Simulation summary

Crystal; Method; Remark; Result
F-43m InAs(110) on F-43m AlAs(100); r2SCAN+rVV10; -; "ideal work of separation 1.07 J m-2; shortest interatomic distance across the interface 2.42 angstrom; interface dipole -0.93 eV"
InSe(0001) [P6_3/mmc] on HfO2(111) [Fm-3m]; r2SCAN+rVV10; -; "ideal work of separation 0.27 J m-2; shortest interatomic distance across the interface 3.22 angstrom; interface dipole -0.08 eV"
PdCoO2(01-12) [R-3m] on TaB2(10-11) [P6/mmm]; r2SCAN+rVV10; -; "ideal work of separation 2.17 J m-2; shortest interatomic distance across the interface 1.48 angstrom; ΔΦ (PdCoO2 relative to TaB2) 0.55 eV"
AlInN2(100) [Pmc2_1] [wurtzite (11-20)] on Cu3TaTe4(110) [P-43m]; r2SCAN+rVV10; -; "ideal work of separation 0.83 J m-2; shortest interatomic distance across the interface 1.90 angstrom; interface dipole -0.41 eV"
CoSi2(111) [Fm-3m] on WB(001) [I4_1/amd]; r2SCAN+rVV10; -; "ideal work of separation 3.55 J m-2; shortest interatomic distance across the interface 2.00 angstrom; ΔΦ (CoSi2 relative to WB) 0.53 eV"
Ga(010) on top of La-terminated La2SiO5(010); r2SCAN+rVV10; this method failed a lab check: a work of adhesion's change between two substrates; "ideal work of separation 1.00 J m-2; work of adhesion (capped at twice the metal surface energy) 1.00 J m-2; contact angle (CA) 104 degrees"
Bi2O3(010) [P2_1/c] on MoSe2(0001) [P6_3/mmc]; r2SCAN+rVV10; -; "ideal work of separation 0.28 J m-2; shortest interatomic distance across the interface 3.12 angstrom; interface dipole -0.14 eV"
Mg2Ge(110) [Fm-3m] on Cu2GeS3(010) [Cc]; r2SCAN+rVV10; -; "ideal work of separation 1.22 J m-2; shortest interatomic distance across the interface 2.39 angstrom; interface dipole -1.09 eV"
WN(10-10) [P-6m2] on LaOS(201) [Cmce]; r2SCAN+rVV10; this method failed a lab check: work of separation; ideal work of separation 1.22 J m-2
ZrSe2(0001) [P-3m1] on CaWO4(112) [I4_1/a]; r2SCAN+rVV10; -; "ideal work of separation 0.27 J m-2; shortest interatomic distance across the interface 2.86 angstrom; interface dipole -0.08 eV"
CaZn2P2(0001) [P-3m1] on CaGeN2(110) [I-42d]; r2SCAN+rVV10; -; "ideal work of separation 1.17 J m-2; shortest interatomic distance across the interface 1.97 angstrom; interface dipole 0.96 eV"
Fd-3m ZnAl2S4(110) on Fm-3m GeTe(110); r2SCAN+rVV10; -; "ideal work of separation 0.49 J m-2; shortest interatomic distance across the interface 2.37 angstrom; interface dipole 0.34 eV"